When ZrAg4S4 (I-42m, no. 121) is calculated with r2SCAN, the electronic dielectric constant is 6.30, the ionic permittivity is 2.57, the refractive index (RI) is 2.51, the optical birefringence is 0.094, the sub-bandgap reflectance is 0.185 and the electronic polarizability volume is 31.8 Å³ per formula unit.